Computed values

DFT (r2SCAN) run on Cu (space group Fm-3m, #225), Fe on Cu's site at the intrinsic stacking fault on (111) (remark: not checked against measurements; an electronic state is unsure) finished: segregation energy at the site closest to the fault plane (negative = bound) = 0.033 eV, minimum segregation energy among sites near the fault, negative if attractive = -0.004 eV
RPBE ΔSCF on r2SCAN+rVV10 geometries run on clean Ru(0001), C atom (bonded to 2 H and 2 C; one of 2 alike) of intact adsorbed BuOH, coverage 0.99 per nm² (remark: its lab check passed, but had no case like this) finished: C 1s BE (vs. E_F, one-point calibration to experiment) = 284.61 eV
RPBE on rescaled PBEsol geometries run on Al (space group Fm-3m, #225), open step along [11-2] on the (111) surface, unreconstructed, one layer high (remark: the same calculation in r2SCAN+rVV10 missed its lab check; not converged with the slab's thickness or the k-mesh; not resolved from 1) finished: ratio of step energies (this one's per length to that of the A step (close-packed, with a square microfacet)) = 1.04
ωB97M-V/SMD//B3LYP-D4 run on the second intermediate in the aqueous cleavage of the Si-Si bond of SiF-Si across the dimer of a nine-atom cage cut from Si(100) and capped with H (a cluster model of silicon) by F⁻, 3 further explicit waters, etchant at 1 mol/L, associative path; at this point: with the bond broken and a new group on the center finished: IAO charge on the central Si atom = 1.16 e, intrinsic atomic orbital (IAO) charge of the departing silicon = -0.42 e
rev-vdW-DF2 on r2SCAN+rVV10 geometries run on a-C:H with 36 at.% H (modeled as C96H54), one Cl2 molecule, at one cell's lowest site, centred 2.29 Å from the nearest atom of the undisturbed glass, closest contact Cl to H 2.06 Å (remark: not checked against measurements; the glass is a bond-switching model; for the intact gas, which may also react with the glass) finished: solution energy (relative to the free gas, negative if bound) = 0.73 eV
transition-state theory on optB88-vdW//r2SCAN+rVV10 run on amorphous SiO2 with 4.1 OH per nm², reaction O-[C4H12NSi]* + TiCl4 → O-TiCl3* + [C4H12NSi]Cl at a full inhibitor layer of bis(dimethylamino)dimethylsilane (bound by SiMe2(NMe2)2 + H* → SiC4H12N* + C2H7N; 2.1 per nm²), less one molecule per cell,, 1.45 nm² cell, gas at 10 Pa (remark: not checked against measurements; one patch of a glass that a learned potential made; the reference layer relaxed to a lower form; the slab has a lower form; with estimated vibrations) finished: common logarithm of the net per-site reaction rate in s⁻¹ at 150 °C, competition from other reactions ignored = -13.1, common logarithm of the net per-site reaction rate in s⁻¹ at 250 °C, competition from other reactions ignored = -10.6, common logarithm of the net per-site reaction rate in s⁻¹ at 350 °C, competition from other reactions ignored = -8.9
CCSD(T)//PBE0-D3(BJ) run on gas-phase reaction ZnCl → Zn + Cl finished: reaction enthalpy for bond cleavage at 298 K = 201.5 kJ/mol
r2SCAN with semicore states run on amorphous InGaZnO_x (In/Ga/Zn molar ratio 1/3/2), O atom (bonded to 1 In, 1 Ga and 2 Zn at 1.86 to 2.25 Å), defect-free, quenched sample 7 (remark: such values missed their lab check; a learned potential made the glass) finished: ¹⁷O C_Q = 3.35 MHz
scalar-relativistic r2SCAN run on S + Pd system (two neutral atoms in free space), lowest electronic state found, spin-unrestricted finished: ⟨S**2⟩ at r = 2 Å = 2.01
r2SCAN-D4//ωB97X-D3(BJ) run on gas-phase dissociative ionization e⁻ + AlH(OEt) → Al(OEt)⁺ + H + 2 e⁻ (remark: not checked against measurements) finished: thermochemical threshold at 0 K = 10.06 eV
rev-vdW-DF2 run on Br substituting for one Rh atom at a depth of 4.3 Å in Al/Rh-terminated RhAl(110) (remark: this method missed its lab check on pure metals) finished: energy to replace one rhodium atom with bromine, referred to gaseous HBr less half a molecule of H2 and to solid rhodium = 5.81 eV
DFT (r2SCAN) run on O vacancy near the interface of HfO2 on SiO2 on Si(001), 2.2 Å into the amorphous SiO2 from interface 1, the upper (001) face of Si against SiO2, at a site bonded to 2 Si (remark: one site in one model; not converged with the cell's size; the same calculation in HSE06 missed its lab check) finished: effective correlation energy U (negative for negative-U behavior), charge state +1 = 0.11 eV
rev-vdW-DF2 run on CCO* dissociation to C2* + O* at the (111) surface of molybdenum finished: r(C···O) of the scissile bond in the transition structure = 1.70 angstrom, magnitude of the imaginary vibrational wavenumber at the saddle point, slab kept rigid = 443 cm^-1, net Bader charge of the adsorbate at the transition state = -2.18 e, ZPE correction to E_a,fwd = -0.05 eV
DFT (r2SCAN) run on barium-doped tetragonal ZrO2 (space group P42/nmc) with Ba on 3.12% of its cation sites and compensating vacancies on 1.56% of its O sites, clamped to the polar phase's (111) plane at +1% biaxial strain, in its own lowest orientation, one quasi-random Zr31BaO63 cell (remark: the same calculation in r2SCAN+rVV10 missed its lab check; the tetragonal cell is distorted, and is tetragonal only on average) finished: film energy relative to the polar orthorhombic phase (Pca2_1) film = 20.0 meV per formula unit
transition-state theory on r2SCAN+rVV10 run on otherwise H-covered Si(001)-2×1, with one C atom just under the site, reaction SiHCl3(g) → SiHCl2* + Cl* (dissociative adsorption) at the two atoms of one dimer (bare Si and bare Si), 2.36 nm² cell (remark: this method missed its lab check on barriers) finished: decadic logarithm of the rate per available site in 1/s, from the gas phase over the barrier, at 1 Torr and 400 °C = 2.3, decadic logarithm of the rate per available site in 1/s, from the gas phase over the barrier, at 1 Torr and 600 °C = 2.1, decadic logarithm of the rate per available site in 1/s, from the gas phase over the barrier, at 1 Torr and 800 °C = 2.0, decadic logarithm of the rate per available site in 1/s, from the gas phase over the barrier, at 1 Torr and 1000 °C = 2.0, base-10 logarithm of the rate constant (s⁻¹) at 400 °C, with the adsorbed state as the initial state = 10.6, base-10 logarithm of the rate constant (s⁻¹) at 600 °C, with the adsorbed state as the initial state = 10.9
RPBE//r2SCAN+rVV10 run on initially clean Si(100)-p(2×2) with buckled dimers after adsorption of 1.7 HBr molecules per nm², reaction HBr(g) → HBr(surface, split or whole), 1.18 nm² cell (remark: r2SCAN+rVV10 missed its lab check on metals) finished: coverage-averaged reaction energy, 0 → this coverage = -2.40 eV, mean energy change of the reaction on going from 0.8 nm⁻² to this coverage = -2.43 eV
ωB97M-V/SMD//B3LYP-D4 run on splitting of the silicon model compound SiH2(OH)-SiH(SiH3)2 at the Si-Si bond by the HF2⁻ anion in water, 3 further explicit waters, etchant at 1 mol/L, associative path (remark: this method missed its lab check) finished: electronic energy of the pre-reaction complex with respect to the separated reactants = -37.5 kJ/mol, TS1 electronic energy relative to the free reactants (Si-F bond forms) = -15.8 kJ/mol, ΔE_el (separated reactants → INT1 adduct) = -35.7 kJ/mol, ΔE_el(TS2, Si–Si cleavage) vs. separated reactants = -21.3 kJ/mol, electronic energy ΔE of intermediate 2 (after bond scission, with a new group bound to the centre) referenced to the free reactants = -28.8 kJ/mol, electronic energy change from the separated reactants to transition state 3 (hydrogen transfer) = -13.0 kJ/mol
scalar-relativistic PBE0 run on an isolated pair of neutral N and Ag atoms, lowest electronic state found, relative to the separate atoms (remark: not checked against measurements) finished: V(r = 1.6 Å) = 0.801 eV, V(r = 1.8 Å) = -0.762 eV, V(r = 2 Å) = -1.156 eV
RPBE-D3//r2SCAN+rVV10 run on hydroxylated rutile SnO2(110) with 4.7 terminal OH and 4.7 bridging OH per nm², with N2 adsorbed, coverage 0.78 per nm², intact (remark: not checked against measurements; depends on the slab's thickness) finished: E_ads (negative for stable adsorption) = -0.14 eV
r2SCAN+rVV10 run on amorphous HfO2 with 6.7 OH per nm², reaction Hthd → thd* + H* (by O-H scission; Hthd = 2,2,6,6-tetramethyl-3,5-heptanedione (enol)), 2.39 nm² cell (remark: one patch of a glass that a learned potential made; other bonds change too) finished: H-O distance of the bond formed in the reaction, in the product geometry = 1.01 angstrom, O-Hf distance of the bond formed in the reaction, in the product geometry = 2.20 angstrom
vdW-DF2 run on CO on clean Ti(0001), coverage 0.84 per nm², intact finished: shortest bond from adsorbate C to surface Ti = 1.99 angstrom
CCSD(T)//ωB97X-D3(BJ) run on gas-phase dissociation SiH(NHMe) → Si(NHMe) + H (remark: not checked against measurements) finished: ΔE_diss(0 K) = 3.22 eV
r2SCAN+rVV10//rev-vdW-DF2 run on CO adsorbed on Si-terminated tetragonal WSi2(112) (remark: the same calculation in rev-vdW-DF2 missed its lab check on binding energies) finished: ΔG_ads (harmonic approximation, 200 °C, 10 Pa) = 0.35 eV, ΔG_ads (harmonic approximation, 300 °C, 10 Pa) = 0.58 eV, ΔG_ads (harmonic approximation, 400 °C, 10 Pa) = 0.82 eV
ωB97M-V//ωB97X-D3(BJ) run on the gas-phase dissociative ionization e⁻ + ZrI2 → ZrI⁺ + I + 2 e⁻ (remark: not checked against measurements) finished: thermochemical threshold at 0 K = 10.25 eV